| Crystal | Space group | Functional | Result | experimental value |
|---|---|---|---|---|
| Mg2PtTe | R-3m | r2SCAN meta-GGA | D_calc 6.92 g/cm³; energy above the convex hull of competing phases 451 meV per atom; cohesive energy Ec 3.38 eV atom⁻¹; density of states at the Fermi level 0.24 per eV per atom | - |
| TbMnAsTe | Pmmn | r2SCAN+rVV10 | D_calc 6.93 g/cm³; energy above the convex hull of competing phases 37 meV per atom | - |
| MgAuScSiS4 | P-1 | r2SCAN+rVV10 | D_calc 4.32 g/cm³; energy above the convex hull of competing phases 111 meV per atom; cohesive energy Ec 4.61 eV atom⁻¹; density of states at the Fermi level 0.11 per eV per atom | - |
| LiIrZnH6 | F-43m | r2SCAN meta-GGA | D_calc 6.55 g/cm³; cohesive energy Ec 2.93 eV atom⁻¹ | - |
| Cu3Ga2Sb3 | P1 | r2SCAN+rVV10 | D_calc 6.51 g/cm³; energy above the convex hull of competing phases 201 meV per atom; cohesive energy Ec 3.26 eV atom⁻¹; density of states at the Fermi level 0.16 per eV per atom | - |
| Ni4Pd6H | Cmmm | r2SCAN meta-GGA | D_calc 10.68 g/cm³; cohesive energy Ec 4.12 eV atom⁻¹; density of states at the Fermi level 1.069 per eV per atom | - |
| Hf3Au4In5 | P-43m | r2SCAN meta-GGA | D_calc 11.65 g/cm³; energy above the convex hull of competing phases 61 meV per atom; cohesive energy Ec 4.14 eV atom⁻¹; density of states at the Fermi level 0.46 per eV per atom | - |
| beta-Fe2O(PO4) | I41/amd | r2SCAN+U | D_calc 4.11 g/cm³; energy above the convex hull of competing phases 4 meV per atom; density of states at the Fermi level 0.10 per eV per atom | Fe2O(PO4) (α, Pnma): density = 4.039 g/cm³ (single crystal) |
| ZnMn2SiS5 | C222 | r2SCAN+rVV10 | D_calc 3.23 g/cm³; energy above the convex hull of competing phases 37 meV per atom; cohesive energy Ec 4.14 eV atom⁻¹ | - |
| W3Sn2 | P-3m1 | r2SCAN meta-GGA | D_calc 11.41 g/cm³; energy above the convex hull of competing phases 52 meV per atom; cohesive energy Ec 6.03 eV atom⁻¹; density of states at the Fermi level 0.27 per eV per atom | - |
| Sr2FeRuO6 | Fm-3m | r2SCAN meta-GGA | D_calc 5.89 g/cm³; energy above the convex hull of competing phases -36 meV per atom | - |
| GaTiN2 | P3m1 | r2SCAN meta-GGA | D_calc 5.56 g/cm³; energy above the convex hull of competing phases 385 meV per atom; cohesive energy Ec 5.19 eV atom⁻¹; density of states at the Fermi level 0.23 per eV per atom | - |